Task: estimate the r2SCAN meta-GGA result for the rhombohedral Pd3Se2 (10-11) surface [No. 155].
Answer: r²SCAN ΔE_ads(C) 3.508 eV, r²SCAN adsorption energy of CH3 1.00 eV and r2SCAN adsorption energy of C relative to that of CH3 2.51 eV

Q: What does r2SCAN meta-GGA give for the (100) surface of PdAsSe [P213]?
A: The r²SCAN ΔE_ads(C) is 4.549 eV, the r²SCAN adsorption energy of CH3 is 0.44 eV and the r2SCAN adsorption energy of C relative to that of CH3 is 4.11 eV.